Simulation summary

We ran the RPA on a second structure type (on r2SCAN's orbitals) on wurtzite LaN [P63mc] and found that its relative energy of the rock-salt form by the RPA is -57 meV per atom.
We ran the RPA on a second structure type (on r2SCAN's orbitals) on wurtzite ZnS and found that its relative energy of the rock-salt form by the RPA is 293 meV per atom.